Computed values

gas-phase dissociative electron attachment e⁻ + MoCl2(OEt) → MoCl2 + OEt⁻ by CCSD(T)//ωB97X-D3(BJ) (remark: not checked against measurements) -> thermodynamic threshold (T = 0 K) 2.32 eV
the gas-phase dissociative electron attachment e⁻ + La(NH2)2 → La(NH2)⁻ + NH2 by CCSD(T)//ωB97X-D3(BJ) (remark: not checked against measurements) -> thermodynamic threshold (T = 0 K) 3.24 eV
gas-phase dissociative ionization e⁻ + AsMe2(SMe) → AsMe2 + SMe⁺ + 2 e⁻ by PBE0-D3(BJ)//ωB97X-D3(BJ) (remark: not checked against measurements) -> thermodynamic threshold (T = 0 K) 11.70 eV
the gas-phase dissociative electron attachment e⁻ + MoMeCl2 → MoMeCl + Cl⁻ by r2SCAN-D4//ωB97X-D3(BJ) (remark: not checked against measurements) -> thermodynamic threshold (T = 0 K) 0.55 eV
gas-phase ion-pair formation e⁻ + MoCl4(OtBu) → MoCl3(OtBu)⁺ + Cl⁻ + e⁻ by PBE0-D3(BJ)//ωB97X-D3(BJ) (remark: not checked against measurements) -> thermodynamic threshold (T = 0 K) 6.62 eV
gas-phase dissociative ionization e⁻ + InEt(hmds) → In(hmds) + C2H5⁺ + 2 e⁻, hmds: bis(trimethylsilyl)amido by PBE0-D3(BJ)//ωB97X-D3(BJ) (remark: not checked against measurements) -> thermodynamic threshold (T = 0 K) 8.70 eV
the gas-phase dissociative ionization e⁻ + FeF2(CO) → FeF2 + CO⁺ + 2 e⁻ by B2GP-PLYP-D3(BJ)//ωB97X-D3(BJ) (remark: not checked against measurements) -> thermodynamic threshold (T = 0 K) 14.45 eV
H⁺ fragment ion production via e⁻ + SiH3 → SiH2 + H⁺ + 2e⁻ in the gas phase by B2GP-PLYP-D3(BJ)//ωB97X-D3(BJ) (remark: not checked against measurements) -> thermodynamic threshold (T = 0 K) 16.53 eV
electron-impact fragmentation of SiF2(OH) gas into the cation SiF(OH)⁺ and the atomic anion F⁻ by r2SCAN-D4//ωB97X-D3(BJ) (remark: not checked against measurements) -> thermodynamic threshold (T = 0 K) 11.08 eV
gas-phase dissociative ionization e⁻ + LaHEt2 → LaEt2⁺ + H + 2 e⁻ by CCSD(T)//ωB97X-D3(BJ) (remark: not checked against measurements) -> thermodynamic threshold (T = 0 K) 7.63 eV
gas-phase ion-pair dissociation e⁻ + HSCH2CH2SH → HSCHCH2SH⁺ (rearranged) + H⁻ + e⁻, parent molecule: 1,2-ethanedithiol by ωB97M-V//ωB97X-D3(BJ) (remark: not checked against measurements) -> thermodynamic threshold (T = 0 K) 10.04 eV
gas-phase dissociative ionization e⁻ + Ir(PMe3) → Ir + PMe3⁺ + 2 e⁻ by CCSD(T)//ωB97X-D3(BJ) (remark: not checked against measurements; includes a large, rough spin-orbit shift) -> thermodynamic threshold (T = 0 K) 10.69 eV
gas-phase ion-pair formation e⁻ + SnHEt2 → SnHEt⁻ + C2H5⁺ + e⁻ by B2GP-PLYP-D3(BJ)//ωB97X-D3(BJ) (remark: not checked against measurements) -> thermodynamic threshold (T = 0 K) 8.64 eV
Cl⁺ fragment ion production via e⁻ + SnCl3(OH) → SnCl2(OH) + Cl⁺ + 2e⁻ in the gas phase by ωB97M-V//ωB97X-D3(BJ) (remark: not checked against measurements) -> thermodynamic threshold (T = 0 K) 16.59 eV
the gas-phase dissociative electron attachment e⁻ + SiHMe(OEt)2 → SiHMe(OEt)⁻ + OEt by r2SCAN-D4//ωB97X-D3(BJ) (remark: not checked against measurements; a structure keeps a stray imaginary mode) -> thermodynamic threshold (T = 0 K) 3.85 eV
gas-phase dissociative ionization e⁻ + TiCp(OMe)3 → Ti(OMe)3 + Cp⁺ + 2 e⁻ by r2SCAN-D4//ωB97X-D3(BJ) (remark: not checked against measurements) -> thermodynamic threshold (T = 0 K) 11.27 eV
gas-phase dissociative electron attachment e⁻ + Co(CO)2(NO)(NCMe) → Co(CO)(NO)(NCMe)⁻ + CO, NCMe: acetonitrile by ωB97M-V//ωB97X-D3(BJ) (remark: not checked against measurements; spin-contaminated) -> thermodynamic threshold (T = 0 K) 0.77 eV
e + SiBr2I2 → I + SiBr2I+ + 2e (dissociative ionization, gas phase) by B2GP-PLYP-D3(BJ)//ωB97X-D3(BJ) (remark: not checked against measurements) -> thermodynamic threshold (T = 0 K) 10.31 eV
dissociative electron attachment to gas-phase HO2 yielding H⁻ and O2, parent molecule: hydroperoxyl radical by r2SCAN-D4//ωB97X-D3(BJ) (remark: not checked against measurements) -> thermodynamic threshold (T = 0 K) 1.20 eV
gas-phase dissociative ionization e⁻ + Si(OMe)2(OEt) → Si(OMe)2⁺ + OEt + 2 e⁻ by ωB97M-V//ωB97X-D3(BJ) (remark: not checked against measurements; a structure keeps a stray imaginary mode) -> thermodynamic threshold (T = 0 K) 11.18 eV
the gas-phase ion-pair formation e⁻ + SiF(NMe2)2 → SiF(NMe2)⁺ + NMe2⁻ + e⁻ by B2GP-PLYP-D3(BJ)//ωB97X-D3(BJ) (remark: not checked against measurements) -> thermodynamic threshold (T = 0 K) 10.22 eV
the gas-phase ion-pair formation e⁻ + Al(iPr)3 → Al(iPr)2⁺ + iPr⁻ + e⁻ by PBE0-D3(BJ)//ωB97X-D3(BJ) (remark: not checked against measurements) -> thermodynamic threshold (T = 0 K) 9.20 eV
gas-phase ion-pair formation e⁻ + nHexNH2 → CH3CH2CH2CH2CH2CHNH2⁺ + H⁻ + e⁻, parent molecule: hexylamine by PBE0-D3(BJ)//ωB97X-D3(BJ) (remark: not checked against measurements) -> thermodynamic threshold (T = 0 K) 8.64 eV
e + RhF → Rh+ + F- + e (ion-pair production, gas phase) by PBE0-D3(BJ)//ωB97X-D3(BJ) (remark: not checked against measurements; an atom's spin-orbit lowering may be too small) -> thermodynamic threshold (T = 0 K) 8.15 eV